Formula & Symmetry & System & Theory & Remark & Result \\
\hline
zinc-blende indium monobismuthide & - & -2.4% (110) biaxial strain, out-of-plane dimension fixed & DFT-PBE & doubtful & density of states N(E) averaged over approximately E_F ± 0.2 eV 0.099 states/eV per atom \\
Mo3Al5 & P4/mmm & - & DFT-PBE & - & density of states N(E) averaged over approximately E_F ± 0.2 eV 0.707 states/eV per atom \\
CoNiCuAl3 & Amm2 & - & DFT (LDA) & - & density of states N(E) averaged over approximately E_F ± 0.2 eV 0.430 states/eV per atom \\
α-calcium metal & - & -2% uniaxial strain parallel to [001] & DFT-PBEsol & - & density of states N(E) averaged over approximately E_F ± 0.2 eV 1.309 states/eV per atom \\
ZrNb2N3 & P-3m1 & at p = 4 GPa & DFT-PBE & - & density of states N(E) averaged over approximately E_F ± 0.2 eV 0.393 states/eV per atom \\
GaPt7 & Fm-3m & - & WC & - & density of states N(E) averaged over approximately E_F ± 0.2 eV 1.136 states/eV per atom \\
ordered Si0.5Ge0.25Sn0.25 & R3m & +1% uniaxial strain parallel to [0001] & RPBE & - & density of states N(E) averaged over approximately E_F ± 0.2 eV 0.051 states/eV per atom \\
PdNiSi & P-62m & +1.5% uniaxial strain parallel to [0001] & DFT-PBEsol & - & density of states N(E) averaged over approximately E_F ± 0.2 eV 0.248 states/eV per atom; axial stress under uniaxial loading (tensile positive) 0.745 GPa \\